DFT results

HSE06+D3 gives BTeS in P$\bar{1}$, no. 2 a theoretical electronic band gap of 1.46 eV.